Calculated properties

compound, symmetry, method, harmonic mean of the directional hole effective masses [m_e]
YSc2GaN4, "Cm, monoclinic", optB88-vdW, 0.517